We ran r2SCAN+rVV10 on Sr-doped polar orthorhombic Hf0.5Zr0.5O2 (Pca2₁) with Sr on 3.12% of cation sites and charge-compensating vacancies on 1.56% of O sites (film orientation (001), biaxial strain 0%, one Zr16Hf15SrO63 SQS, switching path: uniform, via Pbcm, oxygen through the cation planes) and found that its mean travel of the anions relative to the cations is 0.689 Å and its effective charge of an anion over its travel is -2.02 e.